We ran vdW-DF-cx on NbNS₄ (space group P1̄, triclinic) and found that its formation energy per atom is -0.6 eV per atom.